DFT results

H-covered Si(001)-2×1, strained by +3.0% in its plane, neutral Sb atom on Si's site, 2.51 nm² cell by r2SCAN+rVV10 (remark: this method missed its lab check) => segregation energy from the ninth atomic layer to the sixth atomic layer (negative if favourable) -0.03 eV, segregation energy from the ninth atomic layer to the top atomic layer, with that site's H gone to the gas as ½ H2 (negative if favourable) -0.93 eV
bare Si(001)-2×1 surface, neutral Pb atom on Si's site, 2.36 nm² cell by HSE06-D3(BJ)//r2SCAN+rVV10 (remark: r2SCAN+rVV10 missed its lab check) => segregation energy from the ninth atomic layer to the sixth atomic layer (negative if favourable) -0.03 eV
Cl-covered Si(001)-2×1, neutral As atom on Si's site, 2.36 nm² cell by HSE06-D3(BJ)//r2SCAN+rVV10 (remark: r2SCAN+rVV10 missed its lab check; its electronic state is in doubt) => segregation energy from the ninth atomic layer to the sixth atomic layer (negative if favourable) 0.02 eV, segregation energy from the ninth atomic layer to the top atomic layer, with that site's Cl gone to the gas as ½ Cl2 (negative if favourable) 0.78 eV